Computed values

Formula  Space group  Method  Result
(110)-oriented Sc2OsPd surface  Fm-3m, no. 225  r2SCAN+rVV10  work function Φ 4.08 eV
LuInO3  Ibca, no. 73  r2SCANh  static dielectric constant ε0 11.2